{"compound": "gaseous Ge(CH2tBu)Cl3⁺", "system": "doublet, cation of: trichloro(neopentyl)germane", "method": "ωB97X-D3(BJ)", "remark": "the ion is at best metastable", "centre-to-ligand Ge–C distance [angstrom]": 2.130, "centre-to-ligand Ge–Cl distance [angstrom]": 2.086, "smallest carbon–germanium–chlorine angle [°]": 100, "maximum C-Ge-Cl angle [°]": 111, "Cl–Ge–Cl interatomic angle [°]": 113}
{"compound": "gaseous GeMe(OMe)⁻", "system": "doublet, anion of: methoxo(methyl)germanium", "method": "ωB97X-D3(BJ)", "centre-to-ligand Ge–C distance [angstrom]": 2.033, "distance between the germanium and oxygen atoms [angstrom]": 1.896, "angle between the Ge–C and Ge–O bonds [°]": 92}